First-principles data

formula  case  functional  remark  ΔBE(Al 2p3/2) vs. the substrate peak [eV]
F/AlN(0001) at θ = 0.75 F per surface Al  surface Al atom (bonded to 3 N; 2.1 Å below the adsorbate-free surface's top heavy atom) beside intact adsorbed GaMe3, coverage 1.00 per nm²  PBEsol ΔSCF on r2SCAN+rVV10 geometries  its lab check passed, but had no case like this; the slab has an unscreened polarization field; the slab's own field lowers the top's lines by roughly 0.55 eV against the substrate's; at best metastable, as a reacted form is lower; a bond of the surface opens  0.71